Computed values

r²SCAN+rVV10 predicts that the band of the bend of OH bonded to Si (5 modes per cell) at the reacting site before the step O-H* + SiMe3(NMe2) → O-SiMe3* + HNMe2 on OH-terminated Si(111) (one OH per surface Si atom) (1.2 nm² supercell) (remark: not checked against measurements; an idealized termination) has an integrated IR absorption intensity per cell, polarised along the surface normal of 150 km/mol. GGA-PBEsol gives the band of the Si-O stretch of OH bonded to Si (mixed with the motion of the slab's own bonds; the lower in wavenumber of 2 such; one mode per cell) at the reacting site before the step Al-O-H* + Hf(NMe2)4 → Al-O-Hf(NMe2)3* + HNMe2 (earlier: AlMe3 monomer binds at O-H and loses Me as CH4, then H2O replaces the grafted group's Me with OH, releasing CH4 (twice)) on α-cristobalite SiO2(101) with 4.9 single silanols per nm² (1.6 nm² cell) (remark: not checked against measurements; rough, from few k-points) an in-plane infrared intensity Ix + Iy per cell of 39 km/mol. GGA-PBEsol predicts that the band of the rock of CH3 bonded to Si (the 3rd highest in wavenumber of 3 such; one mode per cell) at the reacting site before the step SiMe3* → SiMe2* + Me* (earlier: SiMe3(NMe2) dissociates at its bond to NMe2) on bare aluminum (111) substrate (1.1 nm² supercell) (remark: not checked against measurements) has an integrated IR absorption intensity per cell, polarised along the surface normal of 0.0 km/mol. r²SCAN+rVV10 predicts that the band of the bend of NH bonded to Ga and Hf (one mode per cell) at the reacting site after the step N-H* + HfCl4 → N-HfCl3* + HCl on GaN(10-10), with one NH2 on each top Ga and one H on each top N (1.0 nm² cell) (remark: not checked against measurements; the product may have lower forms) has an integrated IR absorption intensity per cell, polarised along the surface normal of 42 km/mol. rev-vdW-DF2 gives the band of the scissor of SiH2 bonded to two O (one mode per cell) at the reacting site after the step O-H* + O-SiH2(NEt2)* → (O)2SiH2* + HNEt2 (earlier: SiH2(NEt2)2 binds at O-H and loses NEt2 as HNEt2) on a-InGaZnO₄ surface at a coverage of 6.9 OH/nm² (1.2 nm² supercell) (remark: not checked against measurements; one small patch, and a learned potential made the glass; the product may have lower forms) an integrated IR absorption intensity per cell, polarised along the surface normal of 44 km/mol. GGA-PBEsol gives the band of the symmetric N-H stretch of NH2 bonded to Hf (the lower in wavenumber of 2 such; one mode per cell) at the reacting site after the step N-H* + N-Hf(NH2)3* → (N)2Hf(NH2)2* + NH3 (earlier: HfCl4 binds at N-H and loses Cl as HCl, then NH3 replaces the grafted group's Cl with NH2, releasing HCl (three times)) on β-Si₃N₄(0001) with surface densities of 6.0 nm⁻² for NH₂ and 6.0 nm⁻² for NH (1.5 nm² supercell) (remark: not checked against measurements; the product may have lower forms) an integrated IR absorption intensity per cell, polarised along the surface normal of 0.4 km/mol. r²SCAN+rVV10 gives the band of the Si-O stretch of OH bonded to Si (mixed with the bend of OH bonded to Si; motion of the slab's own bonds; the lower in wavenumber of 2 such; 3 modes per cell) at the reacting site before the step O-H* + MoO2Cl2 → O-MoO2Cl* + HCl on Si₀.₅Ge₀.₅(100) surface with OH on the dimer Si and H on the dimer Ge, in a zigzag pattern along each row (1.2 nm² supercell) (remark: not checked against measurements; one random arrangement of the alloy) an integrated IR absorption intensity per cell, polarised along the surface normal of 230 km/mol. r²SCAN+rVV10 gives the band of the skeletal bend at C bonded to two C, Co and N (the 3rd highest in wavenumber of 3 such; one mode per cell) at the reacting site after the step aniline → NHPh* + H* (aniline dissociates at a bond to H) on bare Co(0001) (0.8 nm² cell) (remark: not checked against measurements; the product may have lower forms) an integrated IR absorption intensity per cell, polarised along the surface normal of 0.6 km/mol.